{"compound": "TiGeO4", "space_group": "No. 14", "method": "r2SCAN", "electron effective mass m* along a direction tilted 18° from the reciprocal axis a* [mₑ]": 0.84, "me* at 18° from c [mₑ]": 2.3, "effective electron mass in the b direction [mₑ]": 2.4}
{"compound": "CeTl2SbS4", "space_group": "No. 74", "method": "HSE06", "computed lowest direct bandgap [eV]": 0.85}
{"compound": "Rh5RuY6", "space_group": "No. 65", "method": "r2SCAN", "elastic modulus c44 [GPa]": 39.2, "elastic modulus c55 [GPa]": 39.2, "elastic modulus c66 [GPa]": 51.5}
{"compound": "SnBi12O20", "space_group": "No. 197", "method": "r2SCAN", "mean Bader atomic volume of bismuth [Å^3]": 19.9, "mean Bader atomic volume of tin [Å^3]": 12.5, "mean Bader atomic volume of oxygen [Å^3]": 14.4}